With r2SCAN+rVV10 with HSE06 band edges, we obtain for the face-centered cubic Au(100)/orthorhombic Sr3Sn2O7(100) interface (remark: this method failed a lab check: a barrier's change between two metals on one substrate) an electron barrier of 1.58 eV and a hole barrier of 2.55 eV.
With r²SCAN, we obtain for the La3Ga8 (110) surface (Immm) a work function of 3.7 eV.
Calculations on hexagonal GaS(0001)/trigonal CaMg2N2(0001) with r2SCAN+rVV10 with HSE06 band edges yield a valence offset (film less substrate) of -1.63 eV and a conduction offset (film less substrate) of -2.66 eV.
With r2SCAN+rVV10 with HSE06 band edges, we obtain for Fm-3m Al(100) on I-42d CuInTe2(001), fit 2 (remark: this method failed a lab check: a barrier's change between two metals on one substrate) an electron barrier of 0.508 eV and a hole barrier of 0.323 eV.
Calculations on the face-centered cubic Al(111)/trigonal ZrSe2(0001) interface with r2SCAN+rVV10 with HSE06 band edges (remark: this method failed a lab check: a barrier's change between two metals on one substrate) yield an electron barrier of 0.151 eV and a hole barrier of 0.694 eV.
With r2SCAN+rVV10, we obtain for monolayer Bi2Te3 on Au(110) a unrelaxed work of separation of 0.911 J/m², a spacing of 2.37 Å, a work function of the contact of 5.04 eV and a change of vacuum level on adding the sheet of -0.623 eV.
With r2SCAN+rVV10, we obtain for rhombohedral Bi2Se3(0001) with a hexagonal TaS2(0001) overlayer (remark: this method failed a lab check: work of separation) a work of separation of 0.300 J/m².
Calculations on a PtSSe/Mo0.75W0.25Te2 van der Waals heterostructure with HSE06 with r2SCAN's spin-orbit shift yield a computed lower sheet's gap of 1.33 eV and a computed upper sheet's gap of 2.11 eV.
Calculations on the Lu3Au/amorphous HfO2 interface with r²SCAN (remark: a learned potential made the glass) yield a work function of the parted electrode of 3.17 eV and a unrelaxed work of separation of 3.84 J/m².
Calculations on defect chalcopyrite zinc gallium telluride with r2SCAN+rVV10 yield a volume of 30 Å³/atom.
Calculations on cubic ZnSe(110) with a cubic V3Ge(110) overlayer with r2SCAN+rVV10 yield a shortest distance across of 2.44 Å and an interface dipole of -0.348 eV.
With r2SCAN+rVV10, we obtain for R-3 CaSnO3(10-14) on I-42d CdSiAs2(110) a work of separation of 1.41 J/m², a shortest distance across of 1.66 Å and an interface dipole of -0.573 eV.
With HSE06+SOC, we obtain for the junction between GaAsSb (Sb fraction 0.6875) and In0.125Al0.875As0.4375Sb0.5625 (substrate: GaSb(001)) a hole barrier from the first layer into the second of 0.473 eV and a computed first layer's gap of 0.300 eV.
Calculations on cubic LaAlO3(110) with a D03 Fe3Si(110) overlayer with r2SCAN+rVV10 yield a shortest distance across of 2.11 Å and an interface dipole of 1.46 eV.
With r2SCAN+rVV10, we obtain for trigonal BiPO4(10-10) with a cubic BAs(110) overlayer, fit 4 a shortest distance across of 1.45 Å.
With r2SCAN+rVV10 with HSE06 band edges, we obtain for the interface between Au(001) and PbF2(111) (fluorite type) an electron barrier of 2.84 eV.